DFT results

r²SCAN+rVV10 predicts that amorphous SiAsTe (atomic ratio Si:As:Te = 25:32:43) (remark: a learned potential made the glass; this method failed its lab check; its conductivities tend to be low) has an Allen–Feldman thermal conductivity κ_AF at T = 600 K of 0.130 W/m·K.
r²SCAN+rVV10 gives amorphous Zr50Nb35Ti15 oxide (remark: a learned potential made the glass; this method failed its lab check; its conductivities tend to be low) an Allen–Feldman thermal conductivity κ_AF at T = 100 K of 0.465 W/m·K, an Allen–Feldman thermal conductivity κ_AF at T = 150 K of 0.665 W/m·K, an Allen–Feldman thermal conductivity κ_AF at T = 200 K of 0.808 W/m·K, an Allen–Feldman thermal conductivity κ_AF at T = 250 K of 0.910 W/m·K, an Allen–Feldman thermal conductivity κ_AF at T = 400 K of 1.07 W/m·K and an Allen–Feldman thermal conductivity κ_AF at T = 500 K of 1.13 W/m·K.
r²SCAN+rVV10 predicts that amorphous Zn₂₃.₉Sn₁₀.₃Ga₈.₅O₅₇.₃ (remark: a learned potential made the glass; this method failed its lab check; its conductivities tend to be low) has an Allen–Feldman thermal conductivity κ_AF at T = 100 K of 0.461 W/m·K, an Allen–Feldman thermal conductivity κ_AF at T = 150 K of 0.600 W/m·K, an Allen–Feldman thermal conductivity κ_AF at T = 200 K of 0.693 W/m·K, an Allen–Feldman thermal conductivity κ_AF at T = 250 K of 0.756 W/m·K, an Allen–Feldman thermal conductivity κ_AF at T = 400 K of 0.852 W/m·K and an Allen–Feldman thermal conductivity κ_AF at T = 500 K of 0.881 W/m·K.
r²SCAN+rVV10 gives amorphous Hf₂₆.₂La₆.₅Si₁.₇O₆₅.₆ (remark: a learned potential made the glass; this method failed its lab check; its conductivities tend to be low) an Allen–Feldman thermal conductivity κ_AF at T = 100 K of 0.412 W/m·K, an Allen–Feldman thermal conductivity κ_AF at T = 150 K of 0.561 W/m·K, an Allen–Feldman thermal conductivity κ_AF at T = 200 K of 0.671 W/m·K, an Allen–Feldman thermal conductivity κ_AF at T = 250 K of 0.750 W/m·K, an Allen–Feldman thermal conductivity κ_AF at T = 400 K of 0.875 W/m·K and an Allen–Feldman thermal conductivity κ_AF at T = 500 K of 0.913 W/m·K.
r²SCAN+rVV10 predicts that amorphous SnGeSiTe (atomic ratio Sn:Ge:Si:Te = 14:23:6:57) (remark: a learned potential made the glass; this method failed its lab check; its conductivities tend to be low) has an Allen–Feldman thermal conductivity κ_AF at T = 100 K of 0.140 W/m·K, an Allen–Feldman thermal conductivity κ_AF at T = 150 K of 0.145 W/m·K, an Allen–Feldman thermal conductivity κ_AF at T = 200 K of 0.147 W/m·K, an Allen–Feldman thermal conductivity κ_AF at T = 250 K of 0.148 W/m·K, an Allen–Feldman thermal conductivity κ_AF at T = 400 K of 0.149 W/m·K and an Allen–Feldman thermal conductivity κ_AF at T = 500 K of 0.149 W/m·K.
r²SCAN+rVV10 predicts that amorphous Si₂₃P₅.₈Ge₃.₆O₆₇.₆ (remark: a learned potential made the glass; this method failed its lab check; its conductivities tend to be low) has an Allen–Feldman thermal conductivity κ_AF at T = 100 K of 0.410 W/m·K, an Allen–Feldman thermal conductivity κ_AF at T = 150 K of 0.551 W/m·K, an Allen–Feldman thermal conductivity κ_AF at T = 200 K of 0.647 W/m·K, an Allen–Feldman thermal conductivity κ_AF at T = 250 K of 0.716 W/m·K, an Allen–Feldman thermal conductivity κ_AF at T = 400 K of 0.841 W/m·K and an Allen–Feldman thermal conductivity κ_AF at T = 500 K of 0.888 W/m·K.
r²SCAN+rVV10 gives amorphous Ti51Al31Zr18 oxide (remark: a learned potential made the glass; this method failed its lab check; its conductivities tend to be low) an Allen–Feldman thermal conductivity κ_AF at T = 600 K of 1.46 W/m·K.
r²SCAN+rVV10 predicts that amorphous Al₂₂.₄Na₁₀.₄P₄.₆Si₄.₁O₅₈.₅ (remark: a learned potential made the glass; this method failed its lab check; its conductivities tend to be low) has an Allen–Feldman thermal conductivity κ_AF at T = 600 K of 1.13 W/m·K.
r²SCAN+rVV10 gives amorphous Hf₁₆.₄W₈.₉Ba₇.₆O₆₇.₁ (remark: a learned potential made the glass; this method failed its lab check; its conductivities tend to be low) an Allen–Feldman thermal conductivity κ_AF at T = 100 K of 0.300 W/m·K, an Allen–Feldman thermal conductivity κ_AF at T = 150 K of 0.380 W/m·K, an Allen–Feldman thermal conductivity κ_AF at T = 200 K of 0.439 W/m·K, an Allen–Feldman thermal conductivity κ_AF at T = 250 K of 0.483 W/m·K, an Allen–Feldman thermal conductivity κ_AF at T = 400 K of 0.556 W/m·K and an Allen–Feldman thermal conductivity κ_AF at T = 500 K of 0.580 W/m·K.
r²SCAN+rVV10 gives amorphous Al₁₆.₄La₁₅.₅Mg₁₀.₁O₅₈ (remark: a learned potential made the glass; this method failed its lab check; its conductivities tend to be low) an Allen–Feldman thermal conductivity κ_AF at T = 600 K of 0.999 W/m·K.
r²SCAN+rVV10 gives amorphous Sn₁₁Ga₁₀.₆In₁₀.₆Zn₇.₁O₆₀.₈ (remark: a learned potential made the glass; this method failed its lab check; its conductivities tend to be low) an Allen–Feldman thermal conductivity κ_AF at T = 600 K of 0.890 W/m·K.
r²SCAN+rVV10 predicts that amorphous SiTeSe (atomic ratio Si:Te:Se = 23:51:26) (remark: a learned potential made the glass; this method failed its lab check; its conductivities tend to be low) has an Allen–Feldman thermal conductivity κ_AF at T = 600 K of 0.117 W/m·K.
r²SCAN+rVV10 predicts that amorphous Si₁₇.₇Al₉.₄Zn₆La₄.₅O₆₂.₃ (remark: a learned potential made the glass; this method failed its lab check; its conductivities tend to be low) has an Allen–Feldman thermal conductivity κ_AF at T = 600 K of 0.913 W/m·K.
r²SCAN+rVV10 predicts that amorphous Hf₁₈.₈Ba₁₀.₃Ti₇.₇O₆₃.₂ (remark: a learned potential made the glass; this method failed its lab check; its conductivities tend to be low) has an Allen–Feldman thermal conductivity κ_AF at T = 600 K of 0.719 W/m·K.
r²SCAN+rVV10 gives amorphous Si:H (79 at.% Si and 21 at.% H, ρ = 2.302 g/cm³) (remark: a learned potential made the glass; this method failed its lab check; its conductivities tend to be low) an Allen–Feldman thermal conductivity κ_AF at T = 600 K of 0.697 W/m·K.
r²SCAN+rVV10 predicts that amorphous TeSe (atomic ratio Te:Se = 79:21) (remark: a learned potential made the glass; this method failed its lab check; its conductivities tend to be low) has an Allen–Feldman thermal conductivity κ_AF at T = 100 K of 0.141 W/m·K, an Allen–Feldman thermal conductivity κ_AF at T = 150 K of 0.146 W/m·K, an Allen–Feldman thermal conductivity κ_AF at T = 200 K of 0.148 W/m·K, an Allen–Feldman thermal conductivity κ_AF at T = 250 K of 0.149 W/m·K, an Allen–Feldman thermal conductivity κ_AF at T = 400 K of 0.150 W/m·K and an Allen–Feldman thermal conductivity κ_AF at T = 500 K of 0.150 W/m·K.
r²SCAN+rVV10 predicts that amorphous Si₃₈.₉Zr₂.₉O₇.₆N₅₀.₇ (remark: a learned potential made the glass; this method failed its lab check; its conductivities tend to be low) has an Allen–Feldman thermal conductivity κ_AF at T = 600 K of 1.61 W/m·K.
r²SCAN+rVV10 gives amorphous Zn₂₁.₅Sn₁₂.₁Si₆.₉O₅₉.₅ (remark: a learned potential made the glass; this method failed its lab check; its conductivities tend to be low) an Allen–Feldman thermal conductivity κ_AF at T = 600 K of 0.823 W/m·K.
r²SCAN+rVV10 gives amorphous Ti62Bi38 oxide (remark: a learned potential made the glass; this method failed its lab check; its conductivities tend to be low) an Allen–Feldman thermal conductivity κ_AF at T = 600 K of 0.959 W/m·K.
r²SCAN+rVV10 gives amorphous Ta80Ge20 oxide (remark: a learned potential made the glass; this method failed its lab check; its conductivities tend to be low) an Allen–Feldman thermal conductivity κ_AF at T = 600 K of 0.774 W/m·K.
r²SCAN+rVV10 gives amorphous Si₃₂.₂Mg₁₁.₉O₁₅.₁N₄₀.₈ (remark: a learned potential made the glass; this method failed its lab check; its conductivities tend to be low) an Allen–Feldman thermal conductivity κ_AF at T = 100 K of 0.506 W/m·K, an Allen–Feldman thermal conductivity κ_AF at T = 150 K of 0.802 W/m·K, an Allen–Feldman thermal conductivity κ_AF at T = 200 K of 1.02 W/m·K, an Allen–Feldman thermal conductivity κ_AF at T = 250 K of 1.19 W/m·K, an Allen–Feldman thermal conductivity κ_AF at T = 400 K of 1.47 W/m·K and an Allen–Feldman thermal conductivity κ_AF at T = 500 K of 1.56 W/m·K.
r²SCAN+rVV10 predicts that amorphous Si₂₃.₆Zr₅.₅Al₅.₁O₆₅.₈ (remark: a learned potential made the glass; this method failed its lab check; its conductivities tend to be low) has an Allen–Feldman thermal conductivity κ_AF at T = 600 K of 1.04 W/m·K.
r²SCAN+rVV10 predicts that amorphous Zn₂₉.₂In₁₁.₂Sn₄.₅O₅₅.₁ (remark: a learned potential made the glass; this method failed its lab check; its conductivities tend to be low) has an Allen–Feldman thermal conductivity κ_AF at T = 600 K of 0.899 W/m·K.
r²SCAN+rVV10 predicts that amorphous Sn₂₆.₇Zn₅In₃.₉O₆₄.₃ (remark: a learned potential made the glass; this method failed its lab check; its conductivities tend to be low) has an Allen–Feldman thermal conductivity κ_AF at T = 600 K of 0.949 W/m·K.
r²SCAN+rVV10 gives amorphous Zr₂₉.₆Y₄.₄O₆₅.₉ (remark: a learned potential made the glass; this method failed its lab check; its conductivities tend to be low) an Allen–Feldman thermal conductivity κ_AF at T = 600 K of 1.23 W/m·K.
r²SCAN+rVV10 predicts that amorphous Ti₃₀Ge₃.₃O₆₆.₇ (remark: a learned potential made the glass; this method failed its lab check; its conductivities tend to be low) has an Allen–Feldman thermal conductivity κ_AF at T = 100 K of 0.524 W/m·K, an Allen–Feldman thermal conductivity κ_AF at T = 150 K of 0.771 W/m·K, an Allen–Feldman thermal conductivity κ_AF at T = 200 K of 0.950 W/m·K, an Allen–Feldman thermal conductivity κ_AF at T = 250 K of 1.08 W/m·K, an Allen–Feldman thermal conductivity κ_AF at T = 400 K of 1.29 W/m·K and an Allen–Feldman thermal conductivity κ_AF at T = 500 K of 1.36 W/m·K.
r²SCAN+rVV10 gives amorphous Zr₁₉.₅La₁₆.₆O₆₃.₉ (remark: a learned potential made the glass; this method failed its lab check; its conductivities tend to be low) an Allen–Feldman thermal conductivity κ_AF at T = 600 K of 0.940 W/m·K.
r²SCAN+rVV10 gives amorphous Si₂₈.₄La₈O₅₃.₅N₁₀.₂ (remark: a learned potential made the glass; this method failed its lab check; its conductivities tend to be low) an Allen–Feldman thermal conductivity κ_AF at T = 100 K of 0.358 W/m·K, an Allen–Feldman thermal conductivity κ_AF at T = 150 K of 0.499 W/m·K, an Allen–Feldman thermal conductivity κ_AF at T = 200 K of 0.600 W/m·K, an Allen–Feldman thermal conductivity κ_AF at T = 250 K of 0.675 W/m·K, an Allen–Feldman thermal conductivity κ_AF at T = 400 K of 0.811 W/m·K and an Allen–Feldman thermal conductivity κ_AF at T = 500 K of 0.860 W/m·K.
r²SCAN+rVV10 predicts that amorphous In₁₆.₆Sn₁₁.₂Si₆.₁Ge₂.₂O₆₃.₉ (remark: a learned potential made the glass; this method failed its lab check; its conductivities tend to be low) has an Allen–Feldman thermal conductivity κ_AF at T = 100 K of 0.380 W/m·K, an Allen–Feldman thermal conductivity κ_AF at T = 150 K of 0.493 W/m·K, an Allen–Feldman thermal conductivity κ_AF at T = 200 K of 0.570 W/m·K, an Allen–Feldman thermal conductivity κ_AF at T = 250 K of 0.622 W/m·K, an Allen–Feldman thermal conductivity κ_AF at T = 400 K of 0.704 W/m·K and an Allen–Feldman thermal conductivity κ_AF at T = 500 K of 0.729 W/m·K.
r²SCAN+rVV10 gives amorphous GeTeSe (atomic ratio Ge:Te:Se = 8:40:52) (remark: a learned potential made the glass; this method failed its lab check; its conductivities tend to be low) an Allen–Feldman thermal conductivity κ_AF at T = 600 K of 0.134 W/m·K.
r²SCAN+rVV10 predicts that amorphous As38Si29Se33 (remark: a learned potential made the glass; this method failed its lab check; its conductivities tend to be low) has an Allen–Feldman thermal conductivity κ_AF at T = 600 K of 0.174 W/m·K.
r²SCAN+rVV10 gives amorphous Ti₂₆Hf₇.₃O₆₆.₇ (remark: a learned potential made the glass; this method failed its lab check; its conductivities tend to be low) an Allen–Feldman thermal conductivity κ_AF at T = 100 K of 0.454 W/m·K, an Allen–Feldman thermal conductivity κ_AF at T = 150 K of 0.683 W/m·K, an Allen–Feldman thermal conductivity κ_AF at T = 200 K of 0.855 W/m·K, an Allen–Feldman thermal conductivity κ_AF at T = 250 K of 0.981 W/m·K, an Allen–Feldman thermal conductivity κ_AF at T = 400 K of 1.19 W/m·K and an Allen–Feldman thermal conductivity κ_AF at T = 500 K of 1.25 W/m·K.